Q: What does PBEsol on r2SCAN geometries give for vacancy-mediated migration of hafnium in ditantalum nitride [#162] (Ta-site species + V_Ta pair, chemical-potential range cut off by elemental precipitation or spontaneous vacancies, stability against other compounds not imposed) (remark: the same calculation in r2SCAN missed its lab check; diffusion in real samples may be far faster)?
A: The activation energy of diffusion with equilibrium vacancies (Ta-rich) is 6.44 eV and the activation energy of diffusion with equilibrium vacancies (N-rich) is 4.85 eV.

Task: estimate the transition-state theory with Eckart tunneling on PBE0-D3(BJ)//ωB97X-D3(BJ) result for the vapor-phase oxidative addition (OA) step Co(CH₂CHCH₂)(CO)₂ + HI → CoH(CH₂CHCH₂)I(CO)₂ (remark: the same calculation in ωB97M-V missed its lab check on rates; overstated, as the saddle lies below the reactants; may be far slower at low pressure).
Answer: log10 of the rate constant in cm³ molecule⁻¹ s⁻¹ (100 °C, high-pressure limit) -12.6, log10 of the rate constant in cm³ molecule⁻¹ s⁻¹ (200 °C, high-pressure limit) -12.8, log10 of the rate constant in cm³ molecule⁻¹ s⁻¹ (300 °C, high-pressure limit) -13.0 and log10 of the rate constant in cm³ molecule⁻¹ s⁻¹ (400 °C, high-pressure limit) -13.1

Task: estimate the GGA-PBEsol result for a 4-atom Bi cluster on Ag(111) (unreacted with the surface) (remark: the same calculation in r2SCAN+rVV10 missed its lab check).
Answer: energy of the heaped or upright form less the flat-lying form 1.39 eV

Q: What does G0W0@ωB97X-D3(BJ)//ωB97X-D3(BJ) give for gaseous GaCl2(iPr-amd) (name: dichloro(N,N'-diisopropylacetamidinato)gallium) (remark: not checked against measurements)?
A: The binding energy of occupied level 26 (counted from the highest, with levels of like energy grouped) is 26.3 eV, the binding energy of occupied level 27 (counted from the highest, with levels of like energy grouped) is 26.3 eV, the binding energy of occupied level 28 (counted from the highest, with levels of like energy grouped) is 26.4 eV, the binding energy of occupied level 29 (counted from the highest, with levels of like energy grouped) is 27.6 eV and the binding energy of occupied level 30 (counted from the highest, with levels of like energy grouped) is 30.0 eV.

Task: estimate the PBE0-D3(BJ)/SMD//B3LYP-D4 result for Si–Si backbond rupture by NH₂O⁻ in an aqueous medium at a Si(111) site modeled as a Si(OH)-Si corner of a Si10 cage with H termination (microsolvated by 3 extra waters, 1 mol/L etchant, associative route) (remark: this method missed its lab check).
Answer: Gibbs energy barrier at 25 °C (largest rise from the reactants or any minimum reached first) 53.2 kJ/mol and log10 of the Eyring rate per bond in s⁻¹ (25 °C, 1 mol/L of etchant) 3.5

Q: What does r2SCAN+rVV10//rev-vdW-DF2 give for Al(C₂H₅)₃ on C₂H₅-covered, Al-terminated Al₃Ta(110) (C₂H₅ coverage 5.0 nm⁻²) (1.4 nm² of surface per periodic cell) (remark: the same calculation in rev-vdW-DF2 missed its lab check on clean surfaces; it may split as it lands)?
A: The adsorption energy (negative if bound) is -0.59 eV.

Q: What does RPBE//rev-vdW-DF2 give for the reaction 2 Ni(acac)2(g) + 7 AlI3(g) + 13/2 H2(g) → Ni2Al3(s) + 4 Al(acac)I2(g) + 13 HI(g) (acac: acetylacetonate) (remark: this method missed its lab check, putting depositions too far uphill)?
A: The electronic reaction energy is 0.13 eV, the reaction free energy with each gas at 1 bar (200 °C) is -0.97 eV, the reaction free energy with each gas at 1 bar (300 °C) is -1.15 eV and the reaction free energy with each gas at 1 bar (400 °C) is -1.33 eV.

Task: estimate the RPBE//rev-vdW-DF2 result for SiH₃Cl(ads) → SiH₂Cl(ads) + H(ads) on TaSi₂(10-12) (Si termination, I precoverage 6.5 nm⁻²) (1.53 nm² of surface per periodic cell) (remark: the barrier may be far too high, as the path may not begin at the reactant's lowest pose; the surface itself rearranges; the layer rearranges into a higher form than its reference, and a lower one may exist; the search may have missed a lower arrangement of the layer; getting through the layer probably has a higher barrier; it binds differently on the clean surface).
Answer: energy of the transition state less that on the clean surface, both relative to the gas 2.10 eV

Q: What does r2SCAN ΔSCF on r2SCAN+rVV10 geometries give for a surface Hf atom (bonded to 3 O and 4 F, and to F of the adsorbate; 2.1 Å below the adsorbate-free surface's top heavy atom) beside intact adsorbed ClF3 on fluorinated monoclinic HfO2(-111), with 18.3 F per nm² (coverage 0.76 per nm²) (remark: its lab check passed, but had no case like this; the surface is metastable, as it has a lower form; partly dissociated, with a bond stretched by over 18%; its calibration, in a metal, may not carry over; a bond of the surface opens; less sure for a transition metal in a compound)?
A: The core-level Hf 4f7/2 binding energy (from the vacuum level of the adsorbate-free surface, calibrated to one measured line) is 24.81 eV.

Task: estimate the DD-PBE0 on HSE06 geometries result for a strontium-on-gallium substitution in gallium(III) nitride (charge 0, spin 1/2, about Cs symmetry, nucleus: N with 4 Ga at 1.92 to 1.96 Å, 2.82 Å from the atom with the most spin, mean of 2 alike).
Answer: isotropic ¹⁴N hyperfine coupling a 3.57 MHz, axial ¹⁴N hyperfine coupling b (A∥ = a + 2b) 3.10 MHz, quadrupole coupling eQVzz/h of ¹⁴N 0.20 MHz and net spin on the atom (in its Voronoi cell) 0.054 electrons

Task: estimate the ωB97X-D3(BJ) result for the gas-phase oxidative addition Rh(C₂H₄)₂(acac) + CH₄ → RhH(C₂H₄)₂(acac)(CH₃) (acac: acetylacetonate).
Answer: Hirshfeld charge on the Rh in the first reactant 0.36 e, C-H distance (reacting bond in the second reactant) 1.10 Å, C-H Mayer bond order (reacting bond in the second reactant) 1.00 and Hirshfeld charge on the C in the second reactant -0.17 e

Task: estimate the r²SCAN result for cleavage fracture on a (100) plane decorated with Cl_N substitutional defects in titanium mononitride [#225] (1 Cl per 4 primitive 2D cells (2.79 nm⁻²), neutral cell, 2.12 Å interlayer gap at the cut, mixed Ti/N termination on both sides, unseparated crystal containing Cl).
Answer: Bader charge of Cl -0.88 e, shortest Cl-Ti distance 2.322 Å and expansion normal to the sheet 0.18 Å

Q: What does rev-vdW-DF2 give for the reaction MoO2I* → MoOI* + O* on Mo/Si-terminated tetragonal MoSi2(110) (remark: this method puts whole depositions too far uphill)?
A: The reaction energy (each species adsorbed separately) is -0.06 eV.

Q: What does LAK on r2SCAN geometries give for an In atom (bonded to 6 O; 3.08 Å from the defect) at two interstitial H from a split H2 (charge 0; as one H on metal and a hydroxyl; the metals nearest to either H are In at 1.9 Å, In at 2.1 Å, In at 2.6 Å, In at 2.6 Å and In at 3.1 Å) in In₂O₃ in the amorphous phase (remark: such values missed their lab check, which had only other elements; a learned potential made the glass; includes a lasting rearrangement of the glass)?
A: The quadrupole coupling C_Q of ¹¹⁵In is -218 MHz.

Q: What does r²SCAN give for an In atom (bonded to 6 O; 3.65 Å from the defect) at an O vacancy holding two H (charge 0; as two H on metals; the missing O was bonded to 2 In and 1 Ga; nearest metals In at 1.8 Å, Ga at 2.0 Å, In at 2.9 Å, Zn at 3.1 Å and In at 3.3 Å) in amorphous In-Ga-Zn-O (In:Ga:Zn = 3:1:1) (remark: not checked against measurements; a learned potential made the glass; includes a lasting rearrangement of the glass; with the core hole its sign may differ)?
A: The initial-state In 1s binding-energy shift (relative to its element's mean in the defect-free film) is -0.47 eV and the initial-state In 1s binding-energy shift (relative to the same atom without the defect) is -0.14 eV.

Q: What does r2SCAN+rVV10 give for Hf on Mg's site in Mg3CdTe4 [P-43m] (an ordered alloy)?
A: The Bader charge of the Hf atom (defect charge +2) is 1.86 e, the Bader charge of the Hf atom (defect charge +1) is 1.62 e and the Bader charge of the Hf atom (defect charge -1) is 1.49 e.